Simulation summary

Q: What does transition-state theory on optB88-vdW//r2SCAN+rVV10 (no better than guessing on published processes) give for the initial uptake of MoCl5 after the inhibitor (dimethylamino)trimethylsilane (100 Pa; a full layer wherever it stays) on clean C54 TiSi2(001) versus amorphous SiO2 with 4.1 OH groups per nm² (precursor at 10 Pa) (remark: r2SCAN+rVV10 missed its lab check on sticking probabilities; first steps on ideal surfaces, not a film's selectivity; one patch of a glass that a learned potential made; the slab has a lower form; this approach missed its lab check on selectivity)?
A: The log10 of the uptake rate ratio, TiSi2(001) versus SiO2, 250 °C is 13.7.